{"formula": "NH-decorated oxygen vacancy close to the a-SiO2/a-InGaZnO4 interface in model 2", "case": "in the amorphous InGaZnO4, 0.5 Å away from interface 1", "xc": "r2SCAN", "remark": "one site in one model; shallow levels aren't counted", "thermodynamically stable charge state with E_F at the valence band maximum of amorphous InGaZnO4 [e]": 1, "stable charge state at the CBM of amorphous InGaZnO4 [e]": 0.00}
{"formula": "O-site N near the a-Al2O3/a-InGaZnO4 interface", "case": "in the amorphous InGaZnO4, 2.5 Å away from interface 1", "xc": "TASK", "remark": "one site in one model; shallow levels aren't counted; includes a wider rearrangement of the stack; its depth differs with its charge", "thermodynamically stable charge state with E_F at the valence band maximum of amorphous InGaZnO4 [e]": 3, "stable charge state at the CBM of amorphous InGaZnO4 [e]": -1}